r²SCAN+rVV10 gives the reaction Sn-O + NH3 → Sn-NH2 + H-O of one molecule with one Sn-O bond in amorphous-phase SnO2 (molecular precursor state for attack at Sn bonded to 5 O, leaving O bonded to 3 Sn at 106° and 126° to the target bond, a single 2.05 Å bond selected for low TS energy) (remark: a learned potential made the glass; other bonds change too) a Sn–O distance for the scissile bond (attacked to departing atom) of 2.11 Å, a Sn(attacked)–N(molecule) distance of 2.78 Å, an internuclear distance r from the transferred H to the N of the attacking molecule of 1.04 Å and a distance of the transferred hydrogen atom from the leaving oxygen atom of 1.67 Å.